First-principles data

reznitskyite (CaMgVO₄F)
functional: r2SCAN meta-GGA
Ca-projected mean phonon frequency: 183 cm-1
Mg-projected mean phonon frequency: 337 cm-1
V-projected mean phonon frequency: 428 cm-1
O-projected mean phonon frequency: 437 cm-1
F-projected mean phonon frequency: 326 cm-1

orthorhombic MgSiAsP (I2₁2₁2₁, No. 24)
functional: r2SCAN meta-GGA
conduction-band Fröhlich electron–phonon coupling constant: 0.262
electron polaron binding energy Ep: 13 meV
conduction-band polaron mass: 0.37 m_e
Fröhlich coupling constant α for holes: 0.281
binding energy E_pol of a hole polaron: 14 meV
polaron mass for holes: 0.39 m_e

monoclinic As₂Se₃ (C2/m, No. 12), temp. 300 K
functional: r2SCAN+rVV10
third-order anharmonic force in classically sampled thermal configurations as a percent of the harmonic force: 18
percentage of the inverse lifetime of heat-carrying phonons due to four-phonon collisions: 11
percentage of lattice thermal conductivity from wave-like tunnelling: 16

DyAsO4 (I41/amd), electrons
functional: r2SCAN+SOC
thermopower at 600 K for a doping level of 1e+18 cm⁻³: -484 μV/K
thermopower at 600 K for a doping level of 1e+19 cm⁻³: -289 μV/K
thermopower at 600 K for a doping level of 1e+20 cm⁻³: -118 μV/K

tetragonal CaAg₂SnS₄ (I4̄2m, No. 121)
functional: r2SCAN and r2SCAN+rVV10
no: 2.383
refractive index for light polarized along the c axis: 2.391

RbSmP4O12 (C2/c), at 600 K
functional: r2SCAN meta-GGA
Λ_median of heat-carrying phonons: 3.8 nm
thermal-conductivity-weighted median phonon group velocity: 2.2 km s⁻¹
median τph (heat carriers): 1.8 ps

olivine MgFeSiO₄
functional: r2SCAN+U
root-mean-square displacement of Mg along one axis at 298 K: 0.074 angstrom
root-mean-square displacement of Fe along one axis at 298 K: 0.075 angstrom
root-mean-square displacement of Si along one axis at 298 K: 0.062 angstrom
root-mean-square displacement of O along one axis at 298 K: 0.077 angstrom

Rb2Zr(IO3)6 (R-3)
functional: r2SCAN meta-GGA
high-frequency dielectric constant ε∞: 3.74
ionic part of the relative permittivity: 10.1
refr. index: 1.93
n_max − n_min: 0.015
reflectance in the transparent region below the gap: 0.101
electronic polarizability αe: 51.6 Å³ per formula unit